Calculated properties

- Ti3WIr2 (Cmmm): r2SCAN meta-GGA formation energy -0.74 eV/atom
- Y2Co(SO4)2(TeO3)2 (P-1): r2SCAN+U formation energy -2.14 eV/atom
- Cs3Zn2CoF9 (R-3m): r2SCAN+U formation energy -2.75 eV/atom
- PtAlO2 (P63/mmc): r2SCAN meta-GGA formation energy -2.20 eV/atom
- SbPOF8 (P21/c): r2SCAN+rVV10 formation energy -2.58 eV/atom
- La2RhSn6 (Amm2): r2SCAN meta-GGA formation energy -0.62 eV/atom
- FeNiAs6 (C2/m): r2SCAN meta-GGA formation energy -0.20 eV/atom
- Ba2GaTiTe5 (Cmc21): r2SCAN+rVV10 formation energy -1.27 eV/atom
- FeZn2Al (I4/mmm): r2SCAN meta-GGA formation energy -0.08 eV/atom
- Ca4Ni3C4N (C2/m): r2SCAN meta-GGA formation energy -0.35 eV/atom
- TaO2Cl (Cmcm): r2SCAN+rVV10 formation energy -2.69 eV/atom
- Sr3Mg2P4 (C2/m): r2SCAN meta-GGA formation energy -1.15 eV/atom